## Ca2Ga1.786Al0.214O5 in Ima2, randomly substituted solid solution
HSE06 hybrid DFT results
calculated band gap: 4.19 eV

## Ti0.5V0.5O2 in Pmma, randomly substituted solid solution
HSE06 hybrid DFT results
remark: The cell didn't keep the structure that is given, since the atoms of one kind of site moved 0.16 Å together, so its values are those of a distorted form
calculated band gap: 2.03 eV